CoHfN$_3$Y [Pmmn, no. 59] by DFT (r2SCAN) → mean atomic volume 11 Å3/atom
zinc(II) oxide [Cmmm, no. 65] by DFT (r2SCAN) → net magnetization 0.0 μB per atom; vs observed: ZnO (P63mc): saturation moment per atom = 0.0045 μB (298 K, defect-induced magnetism, 480 nm thick film, maximum versus thickness; bulk is diamagnetic, SQUID magnetometry)
In$_2$N$_4$W [I$\bar{4}$2d, no. 122] by DFT (r2SCAN) → net magnetization 0.0 μB per atom
NZnZr [P3, no. 143] by DFT (r2SCAN) → net magnetization 0.0 μB per atom